Calculated properties

Te7Y5 in C2/m was studied in r²SCAN, where its area-averaged γ of the equilibrium crystal shape (ECS) equals 0.38 J m⁻², its relative area of the most exposed facet family in the Wulff construction equals 55 %, its Wulff shape flatness equals 1.116, its Wulff shape elongation equals 1.14, its sphericity of the Wulff shape equals 0.84 and its energy of formation for a particle 5 nanometres in size equals -1.559 eV/atom.

SSbSc2 in R-3m was studied in r2SCAN+rVV10, where its area-averaged γ of the equilibrium crystal shape (ECS) equals 0.67 J m⁻², its relative area of the most exposed facet family in the Wulff construction equals 100 %, its Wulff shape flatness equals 1, its Wulff shape elongation equals 1.03 and its energy of formation for a particle 5 nanometres in size equals -1.451 eV/atom.

Within r2SCAN+rVV10, Al2La4O9 in P21/c is found to have an area-averaged γ of the equilibrium crystal shape (ECS) of 1.129 J m⁻², a relative area of the most exposed facet family in the Wulff construction of 54 %, a Wulff shape flatness of 1.09, a Wulff shape elongation of 1.13, a sphericity of the Wulff shape of 0.87 and an energy of formation for a particle 5 nanometres in size of -3.512 eV/atom.

Within r²SCAN, N5Y4Zr in C2/m is found to have an area-averaged γ of the equilibrium crystal shape (ECS) of 1.215 J m⁻², a relative area of the most exposed facet family in the Wulff construction of 67 %, a Wulff shape flatness of 1, a Wulff shape elongation of 1.01, a sphericity of the Wulff shape of 0.81 and an energy of formation for a particle 5 nanometres in size of -1.815 eV/atom.

Within r²SCAN, B2C6Ca in Cmmm is found to have an area-averaged γ of the equilibrium crystal shape (ECS) of 1.62 J m⁻², a relative area of the most exposed facet family in the Wulff construction of 28 %, a Wulff shape flatness of 2.18, a Wulff shape elongation of 1.3, a sphericity of the Wulff shape of 0.81 and an energy of formation for a particle 5 nanometres in size of -0.052 eV/atom.

Within r²SCAN, B2W3 in Cmmm is found to have an area-averaged γ of the equilibrium crystal shape (ECS) of 2.961 J m⁻², a relative area of the most exposed facet family in the Wulff construction of 53 %, a Wulff shape flatness of 1.03, a Wulff shape elongation of 1.01, a sphericity of the Wulff shape of 0.92 and an energy of formation for a particle 5 nanometres in size of -0.013 eV/atom.

Within r²SCAN, Nb3Be3B in Cmcm is found to have an area-averaged γ of the equilibrium crystal shape (ECS) of 2.92 J m⁻², a relative area of the most exposed facet family in the Wulff construction of 20 %, a Wulff shape flatness of 1, a Wulff shape elongation of 1.03, a sphericity of the Wulff shape of 0.97 and an energy of formation for a particle 5 nanometres in size of -0.133 eV/atom.

Within GGA-PBEsol, Y2BiO2 in I4/mmm is found to have an area-averaged γ of the equilibrium crystal shape (ECS) of 0.875 J m⁻², a relative area of the most exposed facet family in the Wulff construction of 49 %, a Wulff shape flatness of 1.06, a Wulff shape elongation of 1, a sphericity of the Wulff shape of 0.91 and an energy of formation for a particle 5 nanometres in size of -2.635 eV/atom.

Ga5Sc2Zn in P4/mmm was studied in r²SCAN, where its area-averaged γ of the equilibrium crystal shape (ECS) equals 1.206 J m⁻², its relative area of the most exposed facet family in the Wulff construction equals 35 %, its Wulff shape flatness equals 1, its Wulff shape elongation equals 1.04, its sphericity of the Wulff shape equals 0.96 and its energy of formation for a particle 5 nanometres in size equals -0.357 eV/atom.

Within r²SCAN, Hf2TcGa2 in Pbam is found to have an area-averaged γ of the equilibrium crystal shape (ECS) of 2.11 J m⁻², a relative area of the most exposed facet family in the Wulff construction of 24 %, a Wulff shape flatness of 1.014, a Wulff shape elongation of 1.02, a sphericity of the Wulff shape of 0.96 and an energy of formation for a particle 5 nanometres in size of -0.296 eV/atom.

Within GGA-PBEsol, GeLaZn3 in Cmcm is found to have an area-averaged γ of the equilibrium crystal shape (ECS) of 1.15 J m⁻², a relative area of the most exposed facet family in the Wulff construction of 35 %, a Wulff shape flatness of 1.09, a Wulff shape elongation of 1.02, a sphericity of the Wulff shape of 0.95 and an energy of formation for a particle 5 nanometres in size of -0.325 eV/atom.

Within GGA-PBEsol, HfN5Sc4 in Immm is found to have an area-averaged γ of the equilibrium crystal shape (ECS) of 1.457 J m⁻², a Wulff shape flatness of 1, a Wulff shape elongation of 1, a sphericity of the Wulff shape of 0.81 and an energy of formation for a particle 5 nanometres in size of -1.948 eV/atom.

Er3Ir2Li in P4/mmm was studied in r²SCAN (remark: with most of the surface rearranged), where its area-averaged γ of the equilibrium crystal shape (ECS) equals 0.91 J m⁻², its relative area of the most exposed facet family in the Wulff construction equals 39 %, its Wulff shape flatness equals 1.77, its Wulff shape elongation equals 1, its sphericity of the Wulff shape equals 0.89 and its energy of formation for a particle 5 nanometres in size equals -0.535 eV/atom.

Within GGA-PBEsol, stannite Cu2HgSiTe4 in I-42m is found to have an area-averaged γ of the equilibrium crystal shape (ECS) of 0.397 J m⁻², a relative area of the most exposed facet family in the Wulff construction of 32 %, a Wulff shape flatness of 1.17, a Wulff shape elongation of 1, a sphericity of the Wulff shape of 0.95 and an energy of formation for a particle 5 nanometres in size of 0.005 eV/atom.

Within r²SCAN, BaRh6Si4 in P-6m2 is found to have an area-averaged γ of the equilibrium crystal shape (ECS) of 1.59 J m⁻², a relative area of the most exposed facet family in the Wulff construction of 47 %, a Wulff shape flatness of 1, a Wulff shape elongation of 1.08, a sphericity of the Wulff shape of 0.96 and an energy of formation for a particle 5 nanometres in size of -0.646 eV/atom.

Within r²SCAN, Zr3PdGa3 in Cmcm is found to have an area-averaged γ of the equilibrium crystal shape (ECS) of 1.724 J m⁻², a relative area of the most exposed facet family in the Wulff construction of 18 %, a Wulff shape flatness of 1.01, a Wulff shape elongation of 1.06, a sphericity of the Wulff shape of 0.96 and an energy of formation for a particle 5 nanometres in size of -0.447 eV/atom.

Within r²SCAN, Lu2O5Zr in P-1 (face: (0 1 -3)) is found to have an area-averaged γ of the equilibrium crystal shape (ECS) of 1.098 J m⁻², a relative area of the most exposed facet family in the Wulff construction of 30 %, a Wulff shape flatness of 1.1, a Wulff shape elongation of 1.08, a sphericity of the Wulff shape of 0.85 and an energy of formation for a particle 5 nanometres in size of -3.691 eV/atom.

Within r²SCAN, Cu4In in I4/m is found to have an area-averaged γ of the equilibrium crystal shape (ECS) of 1.20 J m⁻², a Wulff shape flatness of 1, a Wulff shape elongation of 1.03, a sphericity of the Wulff shape of 0.93 and an energy of formation for a particle 5 nanometres in size of 0.144 eV/atom.

Ti2S3 in C2/m was studied in r²SCAN, where its area-averaged γ of the equilibrium crystal shape (ECS) equals 0.50 J m⁻², its relative area of the most exposed facet family in the Wulff construction equals 50 %, its Wulff shape flatness equals 1, its Wulff shape elongation equals 1.03, its sphericity of the Wulff shape equals 0.85 and its energy of formation for a particle 5 nanometres in size equals -1.542 eV/atom.

beta-pyrochlore CsO6W2 was studied in GGA-PBEsol (remark: with most of the surface rearranged), where its area-averaged γ of the equilibrium crystal shape (ECS) equals 0.617 J m⁻², its Wulff shape flatness equals 1, its Wulff shape elongation equals 1, its sphericity of the Wulff shape equals 0.96 and its energy of formation for a particle 5 nanometres in size equals -2.151 eV/atom.

Within r2SCAN+rVV10, AsSc5Se4 in I4/m is found to have an area-averaged γ of the equilibrium crystal shape (ECS) of 0.733 J m⁻², a Wulff shape flatness of 1.01, a Wulff shape elongation of 1, a sphericity of the Wulff shape of 0.82 and an energy of formation for a particle 5 nanometres in size of -1.687 eV/atom.

cubic NZr was studied in GGA-PBEsol, where its area-averaged γ of the equilibrium crystal shape (ECS) equals 1.64 J m⁻², its relative area of the most exposed facet family in the Wulff construction equals 99 %, its Wulff shape flatness equals 1, its Wulff shape elongation equals 1 and its energy of formation for a particle 5 nanometres in size equals -1.754 eV/atom.

CuIn3Sb2Te2 in P-4m2 was studied in GGA-PBEsol, where its area-averaged γ of the equilibrium crystal shape (ECS) equals 0.40 J m⁻², its relative area of the most exposed facet family in the Wulff construction equals 32 %, its Wulff shape flatness equals 1.37, its Wulff shape elongation equals 1, its sphericity of the Wulff shape equals 0.92 and its energy of formation for a particle 5 nanometres in size equals -0.034 eV/atom.

SSe3Zr3 in Cm was studied in r2SCAN+rVV10, where its area-averaged γ of the equilibrium crystal shape (ECS) equals 0.74 J m⁻², its relative area of the most exposed facet family in the Wulff construction equals 44 %, its Wulff shape flatness equals 1.496, its Wulff shape elongation equals 1.17, its sphericity of the Wulff shape equals 0.84 and its energy of formation for a particle 5 nanometres in size equals -1.451 eV/atom.

Within r²SCAN, AsIn2Sb in P-4m2 (face: (0 0 1)) is found to have an area-averaged γ of the equilibrium crystal shape (ECS) of 0.48 J m⁻², a relative area of the most exposed facet family in the Wulff construction of 66 %, a Wulff shape flatness of 1.01, a Wulff shape elongation of 1, a sphericity of the Wulff shape of 0.91 and an energy of formation for a particle 5 nanometres in size of -0.170 eV/atom.

Within r2SCAN+rVV10, AsSb3Te3 in R3m is found to have an area-averaged γ of the equilibrium crystal shape (ECS) of 0.35 J m⁻², a relative area of the most exposed facet family in the Wulff construction of 37 %, a Wulff shape flatness of 1.8, a Wulff shape elongation of 1, a sphericity of the Wulff shape of 0.875 and an energy of formation for a particle 5 nanometres in size of 0.025 eV/atom.

BHf4N2 in R-3m was studied in r²SCAN, where its area-averaged γ of the equilibrium crystal shape (ECS) equals 2.21 J m⁻², its relative area of the most exposed facet family in the Wulff construction equals 36 %, its Wulff shape flatness equals 1, its Wulff shape elongation equals 1, its sphericity of the Wulff shape equals 0.92 and its energy of formation for a particle 5 nanometres in size equals -1.118 eV/atom.

Cu2Ga2La in I4/mmm was studied in r2SCAN+rVV10, where its area-averaged γ of the equilibrium crystal shape (ECS) equals 1.356 J m⁻², its Wulff shape flatness equals 1.21, its Wulff shape elongation equals 1, its sphericity of the Wulff shape equals 0.95 and its energy of formation for a particle 5 nanometres in size equals -0.283 eV/atom.

Hg4CdSe5 in I-4m2 was studied in GGA-PBEsol, where its area-averaged γ of the equilibrium crystal shape (ECS) equals 0.22 J m⁻², its Wulff shape flatness equals 1.308, its Wulff shape elongation equals 1, its sphericity of the Wulff shape equals 0.91 and its energy of formation for a particle 5 nanometres in size equals -0.225 eV/atom.

Bi3Cl2O4Tl in P4/mmm was studied in r2SCAN+rVV10, where its area-averaged γ of the equilibrium crystal shape (ECS) equals 0.51 J m⁻², its relative area of the most exposed facet family in the Wulff construction equals 34 %, its Wulff shape flatness equals 1.524, its Wulff shape elongation equals 1, its sphericity of the Wulff shape equals 0.92 and its energy of formation for a particle 5 nanometres in size equals -1.299 eV/atom.

PbTe4Y5 in I4/m was studied in r²SCAN, where its area-averaged γ of the equilibrium crystal shape (ECS) equals 0.46 J m⁻², its Wulff shape flatness equals 1.009, its Wulff shape elongation equals 1, its sphericity of the Wulff shape equals 0.81 and its energy of formation for a particle 5 nanometres in size equals -1.297 eV/atom.

Hf2V2C3 in R-3m was studied in r²SCAN, where its area-averaged γ of the equilibrium crystal shape (ECS) equals 1.95 J m⁻², its relative area of the most exposed facet family in the Wulff construction equals 68 %, its Wulff shape flatness equals 1, its Wulff shape elongation equals 1.05, its sphericity of the Wulff shape equals 0.89 and its energy of formation for a particle 5 nanometres in size equals -0.532 eV/atom.